Simulation summary

compound, space group, system, method, remark, result
rock salt lithium bromide, -, "Br diffusion via vacancies, +1 charge state", RPA+ on r²SCAN's orbitals, -, "migration barrier (one hop, over the shortest distance, 3.87 Å) 0.73 eV"
HgCd3Te4, "P-43m, No. 215", "Cd diffusion via vacancies, ion charge: 2, path: the easiest", HSE06 on a learned potential's paths, -, migration barrier 1.14 eV
zinc blende indium phosphide, -, "interstitial N diffusion, +1 charge state, unpaired electrons: 2", CCSD(T) embedded in RPA+, "If the spin changes on the way, to 0 unpaired electrons, the barrier in r2SCAN could be as low as 1.08 eV; If the spin changes on the way, to 0 unpaired electrons, the barrier in HSE06 could be as low as 1.18 eV; The program warned of gap_may_close; The region's orbitals weren't clearly set apart from the rest in both structures, so the two regions may not be alike; The program warned of embedding_orbital_count_uncertain and gap_may_close", migration barrier (in all three dimensions) 1.56 eV
α-quartz germanium dioxide, "P3_121, No. 152", "interstitial As diffusion, -1 charge state", r2SCAN, -, migration barrier (at least along [0 0 1]) 1.55 eV; upper bound on the migration barrier (in all three dimensions) 1.80 eV
GaN, -, "P migration by the interstitial mechanism, wurtzite, charge +3", r2SCAN, this method missed its lab check, migration barrier (within the (0 0 1) plane) 0.99 eV
Zn2TiON2, "Cmc2_1, No. 36", "interstitial Zn diffusion, ion charge: 2, path: the easiest", r²SCAN on a learned potential's paths, -, migration barrier 0.18 eV
bulk 2H-molybdenum disulfide, -, "interstitial Ag diffusion, +1 charge state", HSE06, this method missed its lab check, migration barrier (within the (0 0 1) plane) 0.40 eV
β-gallium oxide, -, "interstitial K diffusion, +1 charge state", r2SCAN, this method missed its lab check, migration barrier (along [0 1 0]) 0.39 eV
cubic perovskite RbHgF3, "Pm-3m, No. 221", "F diffusion via vacancies, ion charge: -1, path: the easiest", r²SCAN on a learned potential's paths, -, migration barrier 0.20 eV
monoclinic zirconia, -, "interstitial N diffusion, +3 charge state", RPA+ on HSE06's orbitals, this method missed its lab check, migration barrier (within the (1 0 0) plane) 1.78 eV
zinc blende aluminum arsenide, -, "interstitial Hf diffusion, +1 charge state, unpaired electrons: 3", RPA+ on r²SCAN's orbitals, "If the spin changes on the way, to 1 unpaired electrons, the barrier in r2SCAN could be as low as 1.39 eV", migration barrier (in all three dimensions) 2.19 eV
fluorite-type calcium fluoride, "Fm-3m, No. 225", "interstitial vanadium diffusion, +2 charge state, unpaired electrons: 3", HSE06, "r2SCAN's barrier changed by -0.35 eV from the smaller supercell to the larger, so it may not be converged in the cell's size", migration barrier (in all three dimensions) 2.33 eV
wurtzite zinc oxide, -, "interstitial K diffusion, +1 charge state", HSE06, this method missed its lab check, migration barrier (within the (0 0 1) plane) 0.35 eV
diamond-cubic germanium, -, "interstitial Co diffusion, +1 charge state, unpaired electrons: 2", RPA+ on r²SCAN's orbitals, "The search reached its limit of time before it had tried every likely hop, so a lower path is likelier than usual", migration barrier (in all three dimensions) 0.35 eV
hexagonal boron nitride, "P6_3/mmc, No. 194", "migration of the As_{N}–V_{N} pair, +1 charge state", r2SCAN, -, migration barrier (within the (0 0 1) plane) 5.01 eV; top of the highest hop in which the guest moves 3.65 eV; upper bound on the migration barrier (in all three dimensions) 5.09 eV
AgBiW2O8, C2/m, "Ag migration by the interstitial mechanism, charge: 1, path: the easiest", HSE06 on a learned potential's paths, -, migration barrier 1.62 eV
β-silicon nitride, "P6_3/m, No. 176", "interstitial C diffusion, -2 charge state", HSE06, -, migration barrier (along [0 0 1]) 1.87 eV
tetragonal strontium titanate, -, "O diffusion via vacancies, +2 charge state", RPA+ on r²SCAN's orbitals, not checked against measurements, "migration barrier (one hop, over the shortest distance, 2.77 Å) 0.57 eV"
rutile tin dioxide, "P4_2/mnm, No. 136", "interstitial P diffusion, +5 charge state", HSE06, "r2SCAN's barrier changed by +0.60 eV from the smaller supercell to the larger, so it may not be converged in the cell's size", migration barrier (along [0 0 1]) 1.41 eV
rhombohedral lanthanum aluminate, -, "interstitial Cl diffusion, -1 charge state", RPA+ on r²SCAN's orbitals, "The lowest form's or the saddle's largest moves, in the smaller cell and then in HSE06, add up to over 0.8 Å, so HSE06's value is less sure; this method missed its lab check", migration barrier (in all three dimensions) 1.04 eV
bixbyite indium oxide, -, "In diffusion via vacancies, -3 charge state", RPA+ on r²SCAN's orbitals, not checked against measurements, "migration barrier (one hop, over the shortest distance, 3.36 Å) 2.29 eV"
zinc blende ZnSe, "F-43m, No. 216", "interstitial B diffusion, +3 charge state", HSE06, -, migration barrier (in all three dimensions) 1.23 eV
BaGe3, P63/mmc, "Ge migration by the vacancy mechanism, path: the easiest", r²SCAN on a learned potential's paths, -, migration barrier 0.21 eV
hexagonal lanthanum oxide, "P-3m1, No. 164", "interstitial Ru diffusion, +1 charge state, unpaired electrons: 1", r2SCAN, -, migration barrier (within the (0 0 1) plane) 2.01 eV; upper bound on the migration barrier (in all three dimensions) 2.59 eV